Computed values

an independent-particle absorption spectrum (r2SCAN, shifted to PBE0's gap) predicts that Ra2LuTaO6 (space group Fm-3m) (gap: own, wavelength: 266, thickness: 500) has a calculated height of the onset of absorption above the band gap of 0.00 eV, a refractive index at 266 nm of 2.18 and a birefringence at 266 nm of 0.000.
r2SCAN+rVV10 predicts that CdZnP4 (space group Pc) has a bulk modulus of 71 GPa.
r2SCAN predicts that the (211) surface of ullmannite-type IrSbSe (space group P213) (remark: may be polar) has a surface energy of 1.46 J/m2.
r2SCAN+U gives NaAgCu2O4 (space group P-1) a formation energy of -0.80 eV/atom.
HSE06 predicts that gadolinium tungstate (Gd2W3O12) (space group P213) (remark: the magnetic order is undecided) has a net magnetic moment of 0.00 μB/atom.
r2SCAN predicts that BaLaAlSiO6 (space group F-43m) (remark: the crystal is unstable) has an energy given off in reacting with ice of 1.32 eV per molecule.
r2SCAN+rVV10 gives MgZnSe2 (space group Pmc21) (temperature: 300) a lattice thermal conductivity in its best direction at 300 K by the Boltzmann equation in r2SCAN of 12.67 W/(m K), a mean lattice thermal conductivity with one isotope of each element at 300 K by the Boltzmann equation in r2SCAN of 11.50 W/(m K), a share of the heat-carrying phonons' scattering that is by four-phonon collisions at 300 K by the Boltzmann equation in r2SCAN of 16.5 %, a free path beyond which half of the heat is carried at 300 K by the Boltzmann equation in r2SCAN of 82.1 nm, a lattice thermal conductivity along a at 300 K by the Boltzmann equation in r2SCAN of 12.67 W/(m K) and a lattice thermal conductivity along b at 300 K by the Boltzmann equation in r2SCAN of 8.68 W/(m K).
HSE06 predicts that Ba2InSbSe5 (space group Cmc21) has a calculated least direct gap of 2.03 eV.
r2SCAN+rVV10 predicts that the (100) face of Sr6CoAl2Ta3O18 (space group Immm) (NSP calculation) has a surface energy of 1.89 J/m2.
r2SCAN+rVV10 predicts that the (20-3) face of Ba2LaAg5Se6 (space group C2/m) (remark: may be polar) has a surface energy of 0.65 J/m2.
r2SCAN+rVV10 predicts that the (01-12) surface of LiAu2 (space group R-3m) has a surface energy of 1.02 J/m2.
r2SCAN+rVV10 predicts that TaSi2P4 (space group R3m) has a density of 4.45 g/cm³, an energy above competing phases of 61 meV/atom, a cohesive energy of 4.96 eV/atom and a states at Fermi level of 0.20 per eV per atom.
HSE06 gives GaAlP2 (space group I-42d) (temperature: 300) a lattice thermal conductivity along c at 300 K by the Boltzmann equation in HSE06 of 46.92 W/(m K).
r2SCAN gives CaFeB4 (space group Pbam) a density of 4.09 g/cm³, an energy above competing phases of 48 meV/atom, a cohesive energy of 5.60 eV/atom and a states at Fermi level of 0.02 per eV per atom.
r2SCAN gives the (100) surface of Fe2CoAs2P4 (space group Pbca) (no spin) an ionization energy of 5.02 eV.
r2SCAN gives the (211) face of CdAl3Sb4 (space group I-42m) a surface energy of 0.53 J/m2.
Boltzmann equation in r2SCAN predicts that K6Mg3As4S12 (space group I-43d) (temperature: 300) has a mean lattice thermal conductivity in r2SCAN at 300 K of 0.37 W/(m K), a lattice thermal conductivity in its worst direction at 300 K by the Boltzmann equation in r2SCAN of 0.37 W/(m K), a ratio of the best direction's lattice thermal conductivity to the worst's at 300 K by the Boltzmann equation in r2SCAN of 1.00, a mean width of the phonons, as a share of their frequency, at 300 K by the Boltzmann equation in r2SCAN of 6.85 % and a share of the lattice thermal conductivity that is tunnelling between modes at 300 K by the Boltzmann equation in r2SCAN of 61.46 %.
r2SCAN predicts that the (10-10) face of SrCo2Ga3Al6 (space group P6/mmm) (NSP calculation) has a surface energy of 1.29 J/m2.
r2SCAN gives the (001) face of Ga3AlN4 (space group Pm) a surface energy of 1.89 J/m2.
r2SCAN+rVV10 predicts that the (011) face of (NO)(B2F7) (space group P1) has a surface energy of 0.14 J/m2.
Experimentally, PbTiO3 (perovskite, P4mm) has a static permittivity of 200 (approximate value). r2SCANh predicts that PX-phase lead titanate has a static dielectric constant of 47.8.
HSE06 with spin-orbit coupling where it matters, at 300 K predicts that Sb4TeS5 (space group Pmn21) (carriers: electrons) has a density-of-states mass of the electrons in HSE06 of 1.23 mₑ.
r2SCAN gives 21R-Ba7Ca2Mn5O20 a net magnetic moment of 0.00 μB/atom.
r2SCAN+rVV10 predicts that BeIn6As4Se4 (space group F-43m) has a formation energy of -0.53 eV/atom.
r2SCAN predicts that SrTe3O8 (space group P42/m) has an electronic permittivity of 4.69, a lowest optical vibration at Γ of 41 cm⁻¹ and a highest vibration at Γ, with the longitudinal shift of 738 cm⁻¹.
r2SCAN+rVV10 predicts that CoMoN3 (space group R-3) has a net magnetic moment of 0.00 μB/atom.
r2SCAN gives the (101) face of Cs4Rb2Ti2O7 (space group P21/c) a surface energy of 0.23 J/m2.
isotropic Eliashberg theory in r2SCAN gives Mg3B5C (space group P-6m2) (spin-orbit: if heavy) a superconducting temperature by isotropic Eliashberg theory in r2SCAN, with any correction for spin-orbit coupling of 4.9 K.
r2SCANh predicts that Hg2SnSiP4 (space group I-4) has a calculated band gap of 1.29 eV.
r2SCAN+rVV10 gives the (010) face of titanium pyrophosphate (TiP2O7) (space group Pc) an ionization energy of 9.22 eV.
DD-RSH-CAM with spin-orbit coupling gives HfSnO4 (space group P21/c) a calculated excess of the least direct gap over the band gap by DD-RSH-CAM of 0.04 eV.
r2SCAN gives Ca2InGa2GeSi2O12F (space group P21/m) an electrons' distance to the next band at their edge of 1.67 eV, a holes' least distance to the next band, among the states near their edge of 0.01 eV, a hole mass in the lightest direction of 1.58 mₑ, a hole mass in the heaviest direction of 12.45 mₑ, a distance from the holes' edge to the other spin's of 0.00 eV and a holes' distance to the next band at their edge of 0.21 eV.